Computed values

At the HSE level, platinum on the nickel site (PtNi) in La2YNi in No. 99 (1 in 8) shows an average DOS within approximately ±0.4 eV of the Fermi level of 0.957 states/eV per atom.

At the r2SCAN+rVV10 level, phosphorus on the sulfur site (PS) (next to 1 Be and 3 Zn) in BeCdZn2S4 in No. 160 (1 in 16) (remark: doubtful: it includes the strain energy of another functional's geometry) shows a substitution energy E_sub of 2.77 eV.

According to BEEF-vdW, a neutral missing nickel atom (VNi) (site 5 of 5) in MnNi14As in No. 123 (32-atom cell) has an average DOS within approximately ±0.4 eV of the Fermi level of 1.310 states/eV per atom, a spin polarisation near the Fermi level of -45.46 %, a net μ_spin per cell of 19.8 μ_B and a largest local spin magnetic moment μ_spin of 3.427 μ_B.

At the HSE level, the (110) surface plane of RuRhAl2 in No. 225 (8.4 Å film) shows an average DOS within approximately ±0.2 eV of the Fermi level of 0.288 states/eV per atom.

At the vdW-DF2 level, a neutral gold-on-copper antisite (AuCu) in AuCu2Sn3 in No. 194 (36-atom cell) shows an average DOS within approximately ±0.4 eV of the Fermi level of 0.313 states/eV per atom.

According to AK13, HgMg2SeSTe in Cm has an electron band mass of 0.28 m₀.

At the r²SCAN level, a neutral aluminum-on-tantalum antisite (AlTa) in Mg2TaAlB8 in No. 191 (48-atom cell, from the pure elements) shows a defect formation energy of 2.20 eV.

At the r2SCAN+D3(BJ) level, antimony on the sulfur site (SbS) (site 4 of 5) in ordered W0.75Mo0.25S1.25Te0.75 in No. 1 (1 in 10) shows a substitution energy E_sub of 2.48 eV.